a collision-limit estimate on ωB97M-V//PBE0-D3(BJ) gives the gas-phase reaction Ti(NMe2) → Ti + NMe2 (remark: not checked against measurements; a ground state's spin is unsure) a log10(k∞,max/s⁻¹) at 200 °C of -12.1, a log10(k∞,max/s⁻¹) at 300 °C of -7.1 and a log10(k∞,max/s⁻¹) at 400 °C of -3.5.
a collision-limit estimate on ωB97M(2)//PBE0-D3(BJ) gives the gas-phase reaction CrO2(OEt)2 → CrO2(OEt) + OEt (remark: not checked against measurements) a log10(k∞,max/s⁻¹) at 200 °C of -17.6, a log10(k∞,max/s⁻¹) at 300 °C of -10.9 and a log10(k∞,max/s⁻¹) at 400 °C of -6.2.